Calculations on the reaction (MeCp)* → cyclo[C(CH2)CHCHCHCH]* + H* on Ru(0001) with rev-vdW-DF2 (remark: this method missed its lab check) yield an ETS − EIS, with the adsorbed reactant as initial state of 0.21 eV. Calculations on the elementary step HCO* + * → CH* + O* on Mo(321) with optB88-vdW//rev-vdW-DF2 (remark: the same calculation in rev-vdW-DF2 missed its lab check) yield an ETS − EIS, with the adsorbed reactant as initial state of 0.21 eV.